We ran r2SCAN+rVV10 on a surface O atom (bonded to H and Hf, and to Ti of the adsorbate; 0.1 Å above the adsorbate-free surface's top heavy atom) beside intact adsorbed TiF4 on monoclinic HfO2(-111) hydroxylated to 2.3 bridged and 2.3 terminal OH groups/nm² (coverage 0.76 per nm²) and found that its r(O-H) is 0.96 Å, its r(O-Hf) is 2.10 Å and its length of the O-Ti bond to the adsorbed species is 2.03 Å.
When an O atom (bonded to H and C, and to Al of the surface; donating an H bond to O) of intact adsorbed MeOH on α-Al2O3 with a hydroxylated (0001) facet carrying terminal OH at 5.1 nm⁻² and bridged OH at 5.1 nm⁻² (coverage 0.73 per nm²) is calculated with r2SCAN+rVV10 (remark: a bond of the surface opens), the r(O-H) is 0.99 Å, the r(O-C) is 1.45 Å, the bond length between adsorbate O and surface Al is 1.97 Å, the hydrogen-bond distance from the donated H to the O acceptor is 1.96 Å and the height along the surface normal, measured from the adsorbate-free slab's topmost heavy atom is -0.2 Å.
We ran r2SCAN+rVV10 on an O atom (bonded to H and C; donating an H bond to O) of intact adsorbed acetic acid on pristine (101) facet of anatase TiO2 (coverage 0.86 per nm²) and found that its r(O-H) is 1.02 Å, its r(O-C) is 1.30 Å, its hydrogen-bond distance from the donated H to the O acceptor is 1.56 Å and its height along the surface normal, measured from the adsorbate-free slab's topmost heavy atom is 2.0 Å.
When an O atom (in C4H13N2O3Si; bonded to H and O; accepting an H bond from O, donating an H bond to O) of the adsorbed product of the step O-SiH(NMe2)2* + O3 → O-Si(NMe2)2(OOOH)* (earlier: SiH(NMe2)3 binds at O-H and loses NMe2 as HNMe2) on (101)-oriented α-cristobalite SiO2 with a single-silanol surface concentration of 4.9 × 10¹⁴ cm⁻² (coverage 0.61 per nm²) is calculated with r2SCAN+rVV10 (remark: the product may have lower forms), the r(O-H) is 0.98 Å, the interatomic distance between bonded O atoms is 1.41 Å, the hydrogen-bond distance to the H of the donor O–H group is 1.98 Å, the hydrogen-bond distance from the donated H to the O acceptor is 2.20 Å and the height along the surface normal, measured from the adsorbate-free slab's topmost heavy atom is 1.3 Å.